Calculated properties

C$_9$H$_{14}$Br$_4$ [P-1] / r²SCAN+rVV10 shifted to the HSE06 gap / long-wavelength refractive index: 1.75 / high-frequency dielectric constant: 3.06 / index of refraction at 589 nm: 1.78 / long-wavelength birefringence: 0.052 / birefringence at a wavelength of 589 nm: 0.056 / V$_d$: 42
Ba$_2$CeThP$_4$ [P2/m] / r²SCAN+rVV10 / m$_h$* (∥ b): 0.68 m_e / effective mass of holes at 17° to the bc-plane normal: 0.80 m_e / effective mass of holes at 17° to the c-axis: 1.2 m_e
SrCa2BiN [P4/mmm] / r²SCAN shifted to the HSE06 gap + SOC / theoretical onset energy in excess of the band gap E$_g$: 0.08 eV / photon energy hν at the 10 per micron onset of direct absorption: 1.95 eV / direct absorption coefficient at 589 nm: 13 per μm / η$_{max}$ of an ideal 0.5 μm thick solar cell (direct transitions only): 15.2 %
TaPt [P4/mmm] / DFT (r2SCAN) / real part of the dielectric function at 633 nm: -4.5 / ε$_2$ at 633 nm: 32
ZrCuSn$_2$ [P4/nmm] / DFT (r2SCAN) / atomic volume: 20.1 Å^3/atom
ScPtSi$_3$ [Cmmm] / DFT (r2SCAN) / d$_{NN}$(Pt–Si): 2.31 Å / nearest-neighbour spacing d(Si–Si): 2.31 Å / d$_{NN}$(Sc–Si): 2.98 Å
Zr$_3$RuZn$_2$ [P-3m1] / DFT (r2SCAN) / ΔH$_f$: -0.40 eV per atom
La6Ir2Pt [P-31m] / DFT (r2SCAN) / modulus of rigidity (G): 16.5 GPa / Young's modulus E: 44.9 GPa / negative ratio of transverse to axial strain: 0.36 / ρ: 7.70 g/cm3 / bulk modulus: 53.3 GPa / universal elastic anisotropy index: 0.07
SrCuZn$_2$ [R3m] / DFT (r2SCAN) / ε″ (interband, 0.5 eV): 61 / ε″ (interband, 0.75 eV): 28 / ε″ (interband, 1 eV): 17 / ε″ (interband, 1.25 eV): 12 / ε″ (interband, 1.5 eV): 8.8 / ε″ (interband, 2 eV): 8.2
Sc$_3$NiSi$_2$ [Pnma] / DFT (r2SCAN) / elastic stiffness constant C$_{11}$: 193 GPa / elastic stiffness constant C$_{12}$: 70.8 GPa / elastic stiffness constant C$_{13}$: 56.7 GPa / elastic stiffness constant C$_{22}$: 175 GPa / elastic stiffness constant C$_{23}$: 82.2 GPa / elastic stiffness constant C$_{33}$: 116 GPa
RbTl(HF$_2$)$_2$ [I422] / DFT (r2SCAN) / principal EFG component V$_{zz}$ at the H site: 0.79 ×10²¹ V/m² / η of the EFG at H: 0.04 / magnitude of the H quadrupole coupling constant: 0.054 MHz / highest ν$_{NQR}$(H): 0.041 MHz / principal EFG component V$_{zz}$ at the F site: 9.67 ×10²¹ V/m² / η of the EFG at F: 0.20
K$_3$Ra$_2$AmO$_6$ [C2/m] / DFT (r2SCAN) / mean Bader basin volume V$_{Bader}$ of K: 20.9 Å³ / mean Bader basin volume V$_{Bader}$ of Ra: 28.9 Å³ / mean Bader basin volume V$_{Bader}$ of Am: 15.0 Å³ / mean Bader basin volume V$_{Bader}$ of O: 17.4 Å³
Zr$_4$TiRh$_5$ [P4/mmm] / DFT (r2SCAN) / ε″ (interband, 3 eV): 15 / ε″ (interband, 5 eV): 12
CuZnP [P3m1] / DFT (r2SCAN) / intensity reflection coefficient at 450 nm: 45 % / intensity reflection coefficient at 550 nm: 43 % / intensity reflection coefficient at 633 nm: 43 % / intensity reflection coefficient at 650 nm: 42 %
Ir4InSn6 [I-42m] / DFT (r2SCAN) / mean Bader basin volume V$_{Bader}$ of Ir: 22.8 Å³ / mean Bader basin volume V$_{Bader}$ of In: 21.5 Å³ / mean Bader basin volume V$_{Bader}$ of Sn: 20.4 Å³
AmO2 [Fm-3m] / DFT (r2SCAN) / Am 6d orbital occupancy per atom: 1.2 / mean energy of the filled americium 6d states measured from the Fermi level: -4.28 eV / Am 5f orbital occupancy per atom: 5.9 / mean energy of the filled americium 5f states measured from the Fermi level: -1.43 eV / O 2p orbital occupancy per atom: 4.6 / mean energy of the filled oxygen 2p states measured from the Fermi level: -3.43 eV
Li2US3 [C2/m] / DFT (r2SCAN) / modulus of rigidity (G): 23.7 GPa / Young's modulus E: 60.0 GPa / negative ratio of transverse to axial strain: 0.26 / ρ: 4.79 g/cm3 / bulk modulus: 41.9 GPa / universal elastic anisotropy index: 0.37
LuCo$_3$P$_2$ [Pmmn] / DFT (r2SCAN) / Lu 5d orbital occupancy per atom: 2.5 / Lu 4f orbital occupancy per atom: 14 / mean energy of the filled lutetium 4f states measured from the Fermi level: -4.61 eV / Co 3d orbital occupancy per atom: 7.9 / mean energy of the filled cobalt 3d states measured from the Fermi level: -2.22 eV / P 3p orbital occupancy per atom: 3.7
Sr$_3$GaAlSn$_2$ [Imm2] / DFT (r2SCAN) / Ga 4s orbital occupancy per atom: 1.2 / mean energy of the filled gallium 4s states measured from the Fermi level: -6.80 eV / Ga 4p orbital occupancy per atom: 2.7 / mean energy of the filled gallium 4p states measured from the Fermi level: -2.50 eV / Al 3p orbital occupancy per atom: 2.5 / mean energy of the filled aluminum 3p states measured from the Fermi level: -2.68 eV
C26H30O10 [P-1] / r²SCAN+rVV10 / hole effective mass along a: 2.5 m_e / m*$_h$ (2° off [01−1]): 37 m_e
filled skutterudite CeFe4P12 / DFT (r2SCAN) / P 3p orbital occupancy per atom: 3.4 / P 3p-band center vs. VBM (occupied states): -4.13 eV
LiMnP2O7 [C2] / r²SCAN+U / principal EFG component V$_{zz}$ at the Li site: 0.25 ×10²¹ V/m² / η of the EFG at Li: 0.34 / magnitude of the Li quadrupole coupling constant: 0.238 MHz / highest ν$_{NQR}$(Li): 0.122 MHz / principal EFG component V$_{zz}$ at the Mn site: -4.68 ×10²¹ V/m² / η of the EFG at Mn: 0.11
BaIrInGe [P4/nmm] / DFT (r2SCAN) / Fermi-level DOS including spin-orbit effects: 0.27 per eV per atom
CsCmTe4 [P4/nbm] / r²SCAN+rVV10 / nearest-neighbour spacing d(Te–Te): 2.80 Å / Cm–Te nearest-neighbor distance: 3.24 Å / d$_{NN}$(Cs–Te): 3.91 Å